{"formula": "VTaNb", "sg": "P3m1", "xc": "r2SCAN", "V/N [A^3/atom]": 16.6}
{"formula": "TlSe-type InGaTe2", "sg": "I4/mcm", "xc": "MACE-MPA-0 (machine-learned potential)", "V/N [A^3/atom]": 31.4}
{"formula": "CaMg5P4", "sg": "P-3m1", "xc": "r2SCAN", "CBM effective mass [mₑ]": 0.46}
{"formula": "Hf2TaSe3Te3", "sg": "P3m1", "case": "ε_biax = -3% in the (0001) plane", "xc": "rVV10", "frequency of the lowest Γ-point optical mode (negative values denote imaginary frequencies) [1/cm]": 18.11}
{"formula": "gallium antimonide", "sg": "Pa-3", "xc": "r2SCAN", "electronic density of states near the Fermi level (within about 0.4 eV) [states/eV per atom]": 0.122}
{"formula": "AgHS", "sg": "Aem2", "case": "+0.75% biaxial strain in the (100) plane", "xc": "r2SCAN+D3(BJ)", "V/N [A^3/atom]": 18.1}
{"formula": "TiGeSi2O8", "sg": "Immm", "case": "ε_biax = -1.6% in the (001) plane", "xc": "optB88-vdW", "V/N [A^3/atom]": 8.9}
{"formula": "sodium ozonide", "sg": "P21", "xc": "HISS", "remark": "doubtful: it relaxed to a cell whose proportions differ from the given one's by over 8%", "frequency of the lowest Γ-point optical mode (negative values denote imaginary frequencies) [1/cm]": -282.0}
{"formula": "Nb2Ni", "sg": "I4/mcm", "xc": "WC", "electronic density of states near the Fermi level (within about 0.2 eV) [states/eV per atom]": 1.203}
{"formula": "chalcopyrite zinc tin nitride", "case": "at 5 GPa", "xc": "MS-B86bl", "V/N [A^3/atom]": 13.3}
{"formula": "InAu2AsTe4", "sg": "P1", "xc": "evGW0@r2SCAN", "calculated minimum direct band gap [eV]": 0.817}
{"formula": "AlGaSe5", "sg": "I-4", "xc": "vdW-DF-C09", "single-crystal elastic constant C13 [GPa]": 14.28, "single-crystal elastic constant C33 [GPa]": 99.71, "single-crystal elastic constant C44 [GPa]": 20.22, "Poisson's ratio νH in the Hill approximation": 0.188, "aggregate compressional wave velocity VP [km s⁻¹]": 3.630, "transverse wave speed cT in a polycrystalline solid [km s⁻¹]": 2.249}